Within r²SCAN, AuCd3 (space group Pm-3m) is found to have a magnetic moment of 0.00 μB/atom.
Within r²SCAN, CuMg4O5 (space group I4/mmm) (remark: the magnetic order is undecided) is found to have a magnetic moment of 0.10 μB/atom.
Within HSE06, MnAlF5 (space group Cmcm) is found to have a magnetic moment of 0.00 μB/atom.
Within r²SCAN, Li2SnTeO6 (space group Pnn2) is found to have a magnetic moment of 0.00 μB/atom.